| compound | space group | theory | remark | formation energy per atom [eV/atom] |
|---|---|---|---|---|
| bismuth sodium titanate (NaBiTi₂O₆) | No. 99 | BLYP | doubtful: it includes the strain energy of another functional's geometry | -2.55 |